First-principles data

[HSE06] Li2MgSi (F-43m), Va_Li^× (next to 4 Li and 4 Mg), 64-atom supercell, referenced to the pure elements (remark: doubtful: it includes the strain energy of another functional's geometry): formation enthalpy = 0.1 eV
[r2SCAN] LaNi3GaB (P-31m), B_Ni^×, 36-atom supercell, referenced to the pure elements: formation enthalpy = 2.3 eV
[PET-OMat-S (machine-learned potential)] Ti2NbRh3 (P4/mmm), neutral Rh vacancy (14-fold site), 24-atom cell, from the pure elements: formation enthalpy = 2.4 eV
[AM05] Hf2SnGeO8 (Cmm2), Sn_Ge^×, 48-atom supercell, referenced to the pure elements (remark: doubtful: it includes the strain energy of another functional's geometry): formation enthalpy = -0.3 eV
[MACE-MPA-0 (machine-learned potential)] In3Al5PAs7 (Pm), As_In^× (site 2 of 3), 32-atom supercell, referenced to the pure elements: formation enthalpy = 1.3 eV
[r2SCAN] TiSn3NbS10 (P3m1), Ti_Sn^× (site 2 of 3), 45-atom supercell, referenced to the pure elements (remark: doubtful: it includes the strain energy of another functional's geometry): formation enthalpy = -2.6 eV
[r2SCAN] SrCaAuAl (Amm2), neutral Al-on-Sr antisite, 24-atom cell, from the pure elements: formation enthalpy = 0.7 eV
[r2SCAN] TiPd14Sn (P4/mmm), Ti_Pd^× (site 3 of 5), 32-atom supercell, referenced to the pure elements: formation enthalpy = -2.4 eV
[HSE06] PtPdAg14 (Amm2), neutral Pt-on-Ag antisite (site 5 of 7), 32-atom cell, from the pure elements (remark: doubtful: it includes the strain energy of another functional's geometry): formation enthalpy = 0.0 eV
[PBEsol] Sc4PtAu3 (Pmmm), Va_Sc^× (next to 4 Au and 4 Pt), 32-atom supercell, referenced to the pure elements: formation enthalpy = 1.5 eV
[MACE-MPA-0 (machine-learned potential)] FeCo3Si4 (R3), Va_Fe^×, 32-atom supercell, referenced to the pure elements: formation enthalpy = 1.5 eV
[vdW-DF3-opt1] SnGeSSe3 (C2/m), Sn_S^×, 24-atom supercell, referenced to the pure elements (remark: doubtful: it includes the strain energy of another functional's geometry): formation enthalpy = 0.3 eV